Compound  System  Functional  Remark  Result
BH-covered Mo(111)  A = 1.2 nm²  optB88-vdW//rev-vdW-DF2  -  mean formation energy per adsorbate (20.0 per nm², against BH3(g) and H2(g)) -1.61 eV; mean formation energy per adsorbate (22.5 per nm², against BH3(g) and H2(g)) -1.50 eV
HfO2(-111) (monoclinic, hydroxylated, 2.3 terminal OH nm⁻² + 2.3 bridging OH nm⁻²)  surface Hf atom (bonded to 6 O, and to F of the adsorbate; 1.8 Å below the adsorbate-free surface's top heavy atom) beside intact adsorbed XeF2, surface coverage 0.76 nm⁻²  r2SCAN+rVV10  at best metastable, as a reacted form is lower  shortest bond length Hf-O 2.03 Å; longest bond length Hf-O 2.24 Å; bond length Hf-F (to the adsorbate) 2.26 Å
Si(CH3)(OH) on W(110)  -  RPBE//rev-vdW-DF2  the same calculation in rev-vdW-DF2 missed its lab check  formation energy (against CH4(g), SiH4(g), H2O(g) and H2(g)) -1.26 eV
cubic In2O3  O interstitial, +1 charge state, S = 1/2, symmetry close to C1  PBEsol on HSE06 geometries  -  net spin on all the In atoms 0.00 electrons; net spin on all the O atoms 1.00 electrons
bare Ru(0001)  surface Ru atom (bonded to H and 9 Ru, and to P of the adsorbate; 0.1 Å above the adsorbate-free surface's top heavy atom; one of 3 alike) beside reacted PH3 (split into P (on Ru) and 3 × H (on Ru)), coverage 0.99 per nm²  r2SCAN on r2SCAN+rVV10 geometries  other products may be lower  Bader charge of Ru (ground state) 0.03 e; Bader charge of Ru (with the core hole, counting its charge) -0.29 e
Σ97 (940)[001] symmetric tilt grain boundary in fcc Al  -  r²SCAN  not checked against measurements  work of separation 1.64 J/m²
aqueous-phase hydrolysis of the Si-Ge linkage by H3O⁺ in the SiH2(GeH3)-GeH3 cluster representing SiGe  3 extra explicit H2O, [etchant] = 1 M, direct route, no adduct  ωB97M-V/C-PCM//B3LYP-D4  this method missed its lab check; probably too high, as the hydronium must stay beside the bond  Gibbs energy of the reactant complex relative to the separated reactants (25 °C) 55.6 kJ/mol; Gibbs energy of the transition state relative to the separated reactants (Si-O forms, Si-Ge breaks and 2 H transfers, 25 °C) 187.7 kJ/mol; Gibbs energy of the product complex relative to the separated reactants (25 °C) 9.1 kJ/mol
wurtzite Al0.67Sc0.33N doped with 4.17% Gd on the cation sites  zero external stress, random alloy modelled by one Al30Sc16Gd2N48 SQS, no domain walls  r²SCAN  not checked against measurements  piezoelectric constant e33 2.47 C/m²; piezoelectric constant e31 -0.71 C/m²; piezoelectric constant e15 -0.24 C/m²; piezoelectric constant e31,f of a clamped film -2.29 C/m²